When a freestanding (110)-oriented monoclinic HfO2 (P21/c) thin film with a thickness of 8 cation layers (NH-for-O exchange at a coverage of 3 per 38 Å² on each surface) is calculated with r2SCAN+rVV10 (remark: not checked against measurements), the surface energy (mean of both faces, relative to the crystal and free NH3 and H2O at 0 K) is 3.4 J/m², the energy relative to the bulk monoclinic (P21/c) phase and free NH3 and H2O at 0 K is 995.3 meV per cation and the energy change from the bare film (per O replaced by NH, taking up NH3 and giving off H2O, negative if favorable) is 1.157 eV. When an isolated slab with 12 metal-atom layers built from bulk ferroelectric Pca21 Hf0.5Zr0.5O2 in the (001) orientation (polar axis along c, alternating Hf and Zr planes, 1 OH⁻ adsorbed on the positive surface and 1 H⁺ on the negative surface per 26 Å² cell) is calculated with r2SCAN on r2SCAN+rVV10 geometries (remark: not checked against measurements), the surface energy (mean of both faces, relative to the crystal and free H2O at 0 K) is 1.3 J/m², the energy relative to the bulk monoclinic (P21/c) phase and free H2O at 0 K is 232.7 meV per cation and the energy of the crystal that it was cut from relative to the bulk monoclinic (P21/c) phase is 55.3 meV per cation. We ran HSE06 on r2SCAN+rVV10 geometries on a free-standing (101) film of 8 cation layers cut from polar orthorhombic (Pca21) ZrO2 (polar axis c, with 1 × (Cl⁻ added on the positive face and H⁺ added on the negative face) per 37 Å² cell) (remark: not checked against measurements) and found that its surface energy (mean of both faces, relative to the crystal and free HCl at 0 K) is 1.0 J/m², its energy relative to the bulk monoclinic (P21/c) phase and free HCl at 0 K is 365.3 meV per cation, its energy of the crystal that it was cut from relative to the bulk monoclinic (P21/c) phase is 62.7 meV per cation and its energy change from the bare film (per pair of charges put on the faces, taking up HCl, negative if favorable) is -3.388 eV.